Simulation summary

formula	case	method	remark	result
amorphous 4:1:1 indium-gallium-zinc oxide	In atom (with a share of the trapped electrons; neighbours O at 2.11, 2.12, 2.17 and 2.17 Å; nearest metal In at 2.94 Å; 1.87 Å from the defect) at an O vacancy (charge 0; the missing O was bonded to 2 In and 1 Ga; nearest metals In at 1.3 Å, In at 1.9 Å, Ga at 2.6 Å, Zn at 3.1 Å and In at 3.9 Å)	DFT (r2SCAN)	such values missed their lab check, which had only other elements; a learned potential made the glass	QCC C_Q for In-115 165 MHz; η (EFG) 0.63
a-InGaO (In:Ga = 1:2)	In atom (bonded to 5 O; 3.20 Å from the defect) at interstitial H (charge +1; as a hydroxyl; nearest metals Ga at 2.4 Å, In at 2.6 Å, Ga at 3.1 Å, Ga at 3.2 Å and In at 3.2 Å)	HSE06 on r²SCAN geometries	such values missed their lab check, which had only other elements; a learned potential made the glass; includes a lasting rearrangement of the glass	QCC C_Q for In-115 171 MHz
In2O3 in the amorphous phase	In atom (bonded to 6 O; 3.54 Å from the defect) at an O vacancy (charge 0; the missing O was bonded to 4 In; nearest metals In at 1.8 Å, In at 1.9 Å, In at 2.2 Å, In at 2.9 Å and In at 3.5 Å)	DFT (r2SCAN)	such values missed their lab check, which had only other elements; a learned potential made the glass; it may ionize in a larger cell	QCC C_Q for In-115 281 MHz; η (EFG) 0.14
a-InZnO (In:Zn = 5:1)	In atom (bonded to 4 O; 3.92 Å from the defect) at an O vacancy holding one H (charge +1; as H on metal; the missing O was bonded to 4 In; nearest metals In at 2.0 Å, In at 2.3 Å, In at 2.5 Å, In at 2.9 Å and Zn at 3.4 Å)	HSE06 on r²SCAN geometries	such values missed their lab check, which had only other elements; a learned potential made the glass	QCC C_Q for In-115 379 MHz
a-InGaO (In:Ga = 3:1)	In atom (bonded to 4 O; 3.88 Å from the defect) at interstitial H (charge +1; as a hydroxyl; nearest metals Ga at 2.5 Å, In at 2.6 Å, In at 2.9 Å, In at 3.0 Å and In at 3.1 Å)	HSE06 on r²SCAN geometries	such values missed their lab check, which had only other elements; a learned potential made the glass	QCC C_Q for In-115 -262 MHz
a-InGaO (In:Ga = 2:1)	In atom (bonded to 5 O; 3.46 Å from the defect) at interstitial H (charge +1; as a hydroxyl; nearest metals Ga at 2.4 Å, In at 2.6 Å, Ga at 2.9 Å, In at 2.9 Å and In at 3.1 Å)	DFT (r2SCAN)	such values missed their lab check, which had only other elements; a learned potential made the glass	QCC C_Q for In-115 230 MHz; η (EFG) 0.87
amorphous 4:2:3 indium-gallium-zinc oxide	In atom (bonded to 5 O; 3.67 Å from the defect) at an O vacancy with one H 3.5 Å away (charge -1; as H on metal; the missing O was bonded to 3 In and 1 Zn; the metals nearest to the vacant site are In at 1.9 Å, In at 2.2 Å, In at 2.2 Å, In at 2.4 Å and Zn at 2.9 Å)	DFT (r2SCAN)	such values missed their lab check, which had only other elements; a learned potential made the glass; it may ionize in a larger cell; metals trap two of the electrons, and in HSE06 such forms are almost never as stable as charge +1	QCC C_Q for In-115 -78 MHz; η (EFG) 0.06
amorphous In-Ga-Zn oxide (In:Ga:Zn = 1:1:4)	In atom (with a share of the trapped electrons; neighbours O at 2.11, 2.12 and 2.12 Å; nearest metal In at 2.80 Å; 1.77 Å from the defect) at an O vacancy with one H 3.6 Å away (charge -1; as H on metal; the missing O was bonded to 2 In and 2 Zn; the metals nearest to the vacant site are In at 1.8 Å, In at 2.1 Å, Zn at 2.3 Å, Zn at 2.4 Å and In at 3.5 Å)	LAK on r²SCAN geometries	such values missed their lab check, which had only other elements; a learned potential made the glass; it may ionize in a larger cell; metals trap two of the electrons, and in HSE06 such forms are almost never as stable as charge +1; the sign means little, as η is near 1	QCC C_Q for In-115 -201 MHz; η (EFG) 0.89